According to r²SCAN+rVV10 with HSE06 band edges, As(S) in P₂PtS₆ (C2, no. 5) (4c site at fractional coordinates (0.24, 0.16, 0.24), growth optimized for forming this defect) has a formation energy with Fermi level in mid gap of 1.49 eV.